compound; symmetry; theory; result
PdGa2; Fm-3m; PBEsol; "mean density of states in a window of roughly ±0.2 eV centred on EF 0.370 states/eV per atom; mean carrier speed at the Fermi energy 10.89 10⁵ m/s; G_VRH 18.68 GPa; E_VRH 53.01 GPa; elastic stiffness c11 125.6 GPa; elastic stiffness c12 100.1 GPa"
SrPt5; P6/mmm; PBEsol; "mean density of states in a window of roughly ±0.2 eV centred on EF 0.595 states/eV per atom; direction-averaged ωp 4.817 eV; unscreened plasma frequency along c 5.516 eV; direction-averaged resistivity scaling figure of merit (ρ0λ) 12.31 10⁻¹⁶ Ω m²; bulk resistivity × MFP, basal plane 15.17 10⁻¹⁶ Ω m²; c-axis resistivity scaling figure of merit (ρ0λ) 8.935 10⁻¹⁶ Ω m²"